First-principles data

| Compound | Space group | System | Theory | Remark | Defect formation energy [eV] |
|---|---|---|---|---|---|
| ScNiAl | No. 157 | V_Ni⁰ (9-fold site), 27-atom simulation cell, with respect to the elemental phases | DFT (LDA) | doubtful: it includes the strain energy of another functional's geometry | 1.61 |
| La2Cu2GeSn | P-6m2 | neutral Ge-on-Sn antisite, 24-atom cell, from the pure elements | DFT (LDA) | doubtful: it includes the strain energy of another functional's geometry | 0.02 |
| HfCrPt6 | No. 123 | V_Cr⁰, 32-atom simulation cell, with respect to the elemental phases | DFT-PBEsol | - | 1.25 |
| TiV2Sn | No. 131 | v_Ti⁰, 32-atom simulation cell, with respect to the elemental phases | PET-OMAD-S (machine-learned potential) | - | 1.61 |
| Y2Ge3 | No. 71 | V_Ge⁰ (9-fold site), supercell size: 25 atoms, chemical potential limit: Y-rich | DFT (LDA) | doubtful: it includes the strain energy of another functional's geometry | 0.13 |
| AlAsSe3 | No. 12 | Ar_i⁰, 30-atom simulation cell, with respect to the elemental phases | r²SCAN+rVV10 | doubtful: it includes the strain energy of another functional's geometry | 0.77 |
| TaNbCN | No. 186 | V_C⁰, 32-atom simulation cell, with respect to the elemental phases | PET-MAD-S 1.6 (machine-learned potential) | - | 1.39 |
| NiAl7 | No. 225 | V_Ni⁰, supercell size: 64 atoms, chemical potential limit: Al-rich | SevenNet-l3i5 (machine-learned potential) | - | 0.19 |
| Ta4CuGa | No. 124 | Ta_Cu⁰, 24-atom simulation cell, with respect to the elemental phases | DFT-r2SCAN | - | 1.71 |
| CaCu2In | No. 51 | O_i⁰, 32-atom simulation cell, with respect to the elemental phases | DFT-r2SCAN | - | -3.25 |
| Rb2TcF6 | P-3m1 | neutral F interstitial, 27-atom cell, from the pure elements | DFT-r2SCAN | - | -2.16 |
| FeRh2S4 | No. 141 | V_Rh⁰, 28-atom simulation cell, with respect to the elemental phases | r²SCAN+SOC | doubtful: it includes the strain energy of another functional's geometry | 1.74 |
| PtSSe | P3m1 | neutral Se interstitial, 36-atom cell, from the pure elements | r²SCAN+D3(BJ) | - | 1.51 |
| Ca2Pt3NiSi4 | No. 115 | V_Pt⁰ (4-fold site), 30-atom simulation cell, with respect to the elemental phases | DFT-PBEsol | - | 2.53 |
| ordered W0.5Mo0.5STe | No. 6 | S_Te⁰ (site 4 of 4), 24-atom simulation cell, with respect to the elemental phases | r²SCAN+rVV10 | - | -1.45 |
| K2SiAs2 | No. 72 | V_Si⁰, 30-atom simulation cell, with respect to the elemental phases | PET-MAD-S 1.6 (machine-learned potential) | - | 2.75 |
| ScZr4Se8 | No. 166 | C_i⁰, 26-atom simulation cell, with respect to the elemental phases | DFT (LDA) | doubtful: it includes the strain energy of another functional's geometry | 2.36 |
| Hf6Ir5Rh | P-1 | neutral Hf interstitial, 24-atom cell, from the pure elements | rev-vdW-DF2 | doubtful: it includes the strain energy of another functional's geometry | 5.23 |
| In2Ga2S5Se | C2 | neutral S vacancy (site 2 of 3), 30-atom cell, from the pure elements | DFT-HSE06 | doubtful: it includes the strain energy of another functional's geometry | 3.00 |
| BeZnTe2 | No. 8 | V_Zn⁰ (site 1 of 2), 32-atom simulation cell, with respect to the elemental phases | r²SCAN+SOC | doubtful: it includes the strain energy of another functional's geometry | 2.36 |
| Zr6B2CS3 | No. 2 | V_S⁰ (site 1 of 2), 36-atom simulation cell, with respect to the elemental phases | DFT-HSE06 | doubtful: it includes the strain energy of another functional's geometry | 3.76 |
| TiMo6Al | C2/m | neutral O interstitial, 24-atom cell, from the pure elements | DFT-HSE06 | doubtful: it includes the strain energy of another functional's geometry | -1.71 |
| Rb2CrH5 | No. 123 | V_Rb⁰, 32-atom simulation cell, with respect to the elemental phases | DFT-r2SCAN | not the ground state | 3.76 |
| SnGe6 | No. 166 | H_i⁰, supercell size: 42 atoms, chemical potential limit: Ge-rich | MACE-MPA-0 (machine-learned potential) | - | 0.88 |